{"formula": "Bi3HfZrTa11O36", "sg": "P1, triclinic", "xc": "r2SCANh", "calculated band gap Eg [eV]": 4.3}
{"formula": "chromium niobium sulfide Cr4Nb9S16", "sg": "C2, monoclinic", "xc": "r2SCAN", "calculated band gap Eg [eV]": 0.0}
{"formula": "CsBI4", "sg": "F-43m", "xc": "HSE06", "calculated band gap Eg [eV]": 3.1}
{"formula": "intermetallic BaNbBi", "sg": "I4/mmm, tetragonal", "xc": "r2SCAN+rVV10", "calculated band gap Eg [eV]": 0.0}
{"formula": "tristrontium tungstate (Sr3WO6)", "sg": "P21/c, monoclinic", "xc": "HSE06", "calculated band gap Eg [eV]": 4.6}
{"formula": "lead copper gold oxide PbCu4Au3O12", "sg": "Im-3, cubic", "xc": "r2SCAN+U", "calculated band gap Eg [eV]": 0.0}
{"formula": "yttrium indium selenide Y4In2Se7", "sg": "P21/m, monoclinic", "xc": "r2SCAN", "calculated band gap Eg [eV]": 0.9}
{"formula": "sodium lithium lead chloride NaLi6Pb8Cl24", "sg": "C2, monoclinic", "xc": "HSEsol", "calculated band gap Eg [eV]": 1.4}
{"formula": "La3Al5O12", "sg": "Ia-3d", "xc": "HSE06", "calculated band gap Eg [eV]": 5.2}
{"formula": "titanium platinum boride Ti2PtB2", "sg": "Cmmm, orthorhombic", "xc": "r2SCAN", "calculated band gap Eg [eV]": 0.0}
{"formula": "Ba3TiIr2O9", "sg": "P63/mmc", "xc": "HSE06", "calculated band gap Eg [eV]": 0.0}
{"formula": "scandium molybdenum bromide Sc7MoBr12", "sg": "R-3, rhombohedral", "xc": "r2SCAN+rVV10", "calculated band gap Eg [eV]": 0.0}
{"formula": "chromium tantalum rhenium oxide CrTa2Re2O15", "sg": "C2, monoclinic", "xc": "r2SCAN+rVV10", "calculated band gap Eg [eV]": 1.7}
{"formula": "Cr2VBO6", "sg": "Pnma", "xc": "r2SCAN", "calculated band gap Eg [eV]": 0.9}
{"formula": "yttrium iridium germanide Y3Ir2Ge6", "sg": "Immm, orthorhombic", "xc": "r2SCAN", "calculated band gap Eg [eV]": 0.0}
{"formula": "GdHg16Be3PSe19", "sg": "P1, triclinic", "xc": "HSEsol", "calculated band gap Eg [eV]": 0.8}